Calculated properties

At the DFT-r2SCAN level, LaCu2O4 [I41/a] shows a cohesive energy of 5.15 eV per atom. According to r2SCAN + SOC, CoMnLaGe2 [I-4m2] has an orbital moment per Mn atom (M ∥ c) of 0.008 μB and an orbital moment of Mn for a-axis magnetisation of 0.014 μB. At the r2SCAN+rVV10 level, 197Au Mössbauer spectroscopy of AuCs4HCl2 [P2/m] shows an Au Mössbauer ΔEQ of 0.11 mm/s, a principal EFG component Vzz at the Au site of 1.01 ×10²¹ V/m² and a quadrupole asymmetry parameter for gold of 0.02. At the DFT-r2SCAN level, Ir6MnCr5 [Immm] shows an E_hull of 6 meV per atom. At the DFT-r2SCAN level, MgMnB4 [Cmmm] shows an AFM ordering temperature (TN) of 315 K, a mean-field ordering temperature of 560 K, a Curie-Weiss temperature θCW of -124 K, a magnon bandwidth of 175 meV and a lowest spin-wave speed c_min of 40 km/s. At the r2SCAN with HSE06 band edges level, the point defect Gd(Ag) in Ag2BaS2 [P-3m1] (optimal growth conditions for forming the defect) (remark: further charges may be stable) shows a defect formation energy with EF halfway between the VBM and CBM of 2.08 eV. According to DFT-r2SCAN, VCr4CsSe8 [P-1] has a number of electrons in occupied 5p states per Cs atom of 6.0, a mean energy of the filled cesium 5p states measured from the valence band edge of -8.96 eV, a number of electrons in occupied 3d states per Cr atom of 4.7, a mean energy of the filled chromium 3d states measured from the valence band edge of -2.44 eV, a number of electrons in occupied 3d states per V atom of 3.6 and a mean energy of the filled vanadium 3d states measured from the valence band edge of -1.83 eV. According to r2SCAN + SOC, Au2Pd8Mn [C2/m] has a MAE density of 0.26 MJ/m³, a magnetic anisotropy energy (MAE) of 0.28 meV per magnetic atom and a μ₀H_a of 1.5 T.